First-principles data

At the r2SCAN on HSE06 geometries level, a pair made of substitutional Cd on the Ga site and substitutional Cd on the Ga site in zinc-blende GaP (charge -1, spin 1/2, about C2v symmetry, nucleus: Cd with 4 P at 2.48 to 2.52 Å, part of the defect, 2.52 Å from the atom with the most spin, mean of 2 alike) (remark: the isotropic part lacks core polarization) shows a Fermi contact coupling constant of ¹¹¹Cd of 97.4 MHz and an axial hyperfine parameter b of ¹¹¹Cd (defined by A∥ = a + 2b) of -22.7 MHz.